Calculated properties

We ran DFT (PBEsol) on RhSn (Pnma) (+1.2% biaxial strain in the (100) plane) and found that its calculated electronic band gap is 0.00 eV. We ran HSE06 hybrid DFT on Co8W3Ta (P-4m2, No. 115) and found that its calculated electronic band gap is 0.00 eV. When Al5Mo (P6322, No. 182) is calculated with HSE12s, the calculated electronic band gap is 0.00 eV. We ran PBEsol+DMFT on Zn2Pt2Co2ZrHf (P-4m2, No. 115) (on the lattice of HfZrCo2Ni2Zn2) and found that its calculated electronic band gap is 0.00 eV. When SnAl2SrBa2O9 (P-3m1, No. 164) (+0.75% biaxial strain in the (0001) plane) is calculated with DFT (PBEsol), the calculated electronic band gap is 0.00 eV. When Ag2CdSnSe4 (I-4) is calculated with HSE06 hybrid DFT, the calculated electronic band gap is 0.92 eV. We ran HSE06 hybrid DFT on Pb4GeS2Se3 (R-3m, No. 166) and found that its calculated electronic band gap is 0.68 eV. When Cu3Al3SeS5 (P31m, No. 157) is calculated with HISS, the calculated electronic band gap is 2.67 eV. We ran optB88-vdW on CoMoGe (Pnma, No. 62) and found that its calculated electronic band gap is 0.00 eV. When TaTiCr2N4 (Cm, No. 8) is calculated with DFT (PBEsol), the calculated electronic band gap is 0.00 eV. When Ca3Re2O7 (I4/mmm) is calculated with vdW-DF-cx, the calculated electronic band gap is 0.00 eV. When CuNiPdY3Si3 (P-6, No. 174) (-2.4% biaxial strain in the (0001) plane) is calculated with HSE06 hybrid DFT, the calculated electronic band gap is 0.00 eV.